Calculated properties

Formula  Space group  Theory  Result
AgMg2InSe4  Cm  r²SCAN+rVV10  DOS effective mass md* of the conduction band 0.15 m₀; effective density of states in the conduction band at 300 K 1.5e+18 per cm³; energy separation between the two lowest conduction bands 1.76 eV; valence-band hole effective mass 0.81 m₀; hole DOS mass mdh 2.4 m₀; effective density of states for holes at T = 300 K 9.5e+19 per cm³
Tl3UNp2S6  C2/m  r²SCAN+rVV10  DOS effective mass md* of the conduction band 3.3 m₀; effective density of states in the conduction band at 300 K 1.5e+20 per cm³; energy separation to the next conduction band of the same spin 0.00 eV; energy separation to the opposite-spin conduction band minimum 0.26 eV; valence-band hole effective mass 1.9 m₀; hole DOS mass mdh 3.7 m₀
FeSeS  P21/c  r2SCAN  DOS effective mass md* of the conduction band 3.6 m₀; effective density of states in the conduction band at 300 K 1.7e+20 per cm³; energy separation between the two lowest conduction bands 0.00 eV; valence-band hole effective mass 1.3 m₀; hole DOS mass mdh 2.0 m₀; effective density of states for holes at T = 300 K 7.3e+19 per cm³
C2H4N4  Cc  r²SCAN+rVV10  DOS effective mass md* of the conduction band 11 m₀; effective density of states in the conduction band at 300 K 8.7e+20 per cm³; energy separation between the two lowest conduction bands 0.03 eV; valence-band hole effective mass 15 m₀; hole DOS mass mdh 17 m₀; effective density of states for holes at T = 300 K 1.7e+21 per cm³
K2Ga2As2O7  Imm2  r2SCAN  DOS effective mass md* of the conduction band 2.7 m₀; effective density of states in the conduction band at 300 K 1.1e+20 per cm³; energy separation between the two lowest conduction bands 0.88 eV; valence-band hole effective mass 2.2 m₀; hole DOS mass mdh 7.3 m₀; effective density of states for holes at T = 300 K 4.9e+20 per cm³
Ba2CuAsO  P21/m  r²SCAN+rVV10  DOS effective mass md* of the conduction band 1.9 m₀; effective density of states in the conduction band at 300 K 6.7e+19 per cm³; energy separation between the two lowest conduction bands 0.00 eV; valence-band hole effective mass 0.48 m₀; hole DOS mass mdh 1.3 m₀; effective density of states for holes at T = 300 K 3.6e+19 per cm³
CdZn3O4  Pmn21  r2SCAN  DOS effective mass md* of the conduction band 0.16 m₀; effective density of states in the conduction band at 300 K 1.6e+18 per cm³; energy separation between the two lowest conduction bands 4.00 eV; valence-band hole effective mass 1.8 m₀; hole DOS mass mdh 2.6 m₀; effective density of states for holes at T = 300 K 1e+20 per cm³
Rb2AuBr5  I4mm  r²SCAN+rVV10  DOS effective mass md* of the conduction band 3.2 m₀; effective density of states in the conduction band at 300 K 1.5e+20 per cm³; energy separation between the two lowest conduction bands 2.54 eV; valence-band hole effective mass 1.1 m₀; hole DOS mass mdh 4.5 m₀; effective density of states for holes at T = 300 K 2.4e+20 per cm³
KSrScSi2O7  P21/c  r2SCAN  DOS effective mass md* of the conduction band 1.7 m₀; effective density of states in the conduction band at 300 K 5.8e+19 per cm³; energy separation between the two lowest conduction bands 0.02 eV; valence-band hole effective mass 2.5 m₀; hole DOS mass mdh 2.4 m₀; effective density of states for holes at T = 300 K 9.4e+19 per cm³
FeSeO4·H2O  C2/c  r²SCAN+U  DOS effective mass md* of the conduction band 0.55 m₀; effective density of states in the conduction band at 300 K 1e+19 per cm³; energy separation to the next conduction band of the same spin 1.03 eV; hole DOS mass mdh 35 m₀; effective density of states for holes at T = 300 K 5.2e+21 per cm³; energy separation to the next valence band of the same spin 0.00 eV
C4HN7O3  P21/c  r²SCAN+rVV10  DOS effective mass md* of the conduction band 5.2 m₀; effective density of states in the conduction band at 300 K 3e+20 per cm³; energy separation between the two lowest conduction bands 0.00 eV; valence-band hole effective mass 7.8 m₀; hole DOS mass mdh 12 m₀; effective density of states for holes at T = 300 K 9.9e+20 per cm³
K2Mo(BO3)2  P-1  r²SCAN+U  DOS effective mass md* of the conduction band 7.0 m₀; effective density of states in the conduction band at 300 K 4.6e+20 per cm³; energy separation to the next conduction band of the same spin 1.17 eV; valence-band hole effective mass 4.3 m₀; hole DOS mass mdh 4.7 m₀; effective density of states for holes at T = 300 K 2.6e+20 per cm³
RbTlMgCl6  P312  r²SCAN+rVV10  DOS effective mass md* of the conduction band 1.1 m₀; effective density of states in the conduction band at 300 K 2.9e+19 per cm³; energy separation between the two lowest conduction bands 3.76 eV; valence-band hole effective mass 6.4 m₀; hole DOS mass mdh 18 m₀; effective density of states for holes at T = 300 K 2e+21 per cm³
FrPaTe3  Pm-3m  r²SCAN+rVV10  DOS effective mass md* of the conduction band 15 m₀; effective density of states in the conduction band at 300 K 1.4e+21 per cm³; energy separation between the two lowest conduction bands 0.00 eV; valence-band hole effective mass 0.35 m₀; hole DOS mass mdh 1.8 m₀; effective density of states for holes at T = 300 K 6.2e+19 per cm³
K2SrCd2Se4  C2/m  r²SCAN+rVV10  DOS effective mass md* of the conduction band 0.24 m₀; effective density of states in the conduction band at 300 K 3e+18 per cm³; energy separation between the two lowest conduction bands 1.05 eV; valence-band hole effective mass 0.99 m₀; hole DOS mass mdh 3.3 m₀; effective density of states for holes at T = 300 K 1.5e+20 per cm³
Sc3SBr4Cl3  P3m1  r²SCAN+rVV10  DOS effective mass md* of the conduction band 6.0 m₀; effective density of states in the conduction band at 300 K 3.7e+20 per cm³; energy separation between the two lowest conduction bands 0.00 eV; valence-band hole effective mass 3.3 m₀; hole DOS mass mdh 5.5 m₀; effective density of states for holes at T = 300 K 3.2e+20 per cm³